a-HfO2 (6.7 OH/nm²), reaction O-[C3H9Si]* + ZnEt2 → O-ZnEt* + [C3H9Si]Et (ZnEt2 = diethylzinc) at a full inhibitor layer of (dimethylamino)trimethylsilane (bound by SiMe3(NMe2) + H* → SiC3H9* + C2H7N; 2.5 per nm²), 1.19 nm² slab cell, gas phase at 10 Pa / transition-state theory on optB88-vdW//r²SCAN+rVV10 (remark: not checked against measurements; one patch of a glass that a learned potential made; with estimated vibrations) / log₁₀ of the net reaction rate per surface site (s⁻¹) at 150 °C, side reactions ignored: -21.3 / log₁₀ of the net reaction rate per surface site (s⁻¹) at 250 °C, side reactions ignored: -17.6 / log₁₀ of the net reaction rate per surface site (s⁻¹) at 350 °C, side reactions ignored: -15.1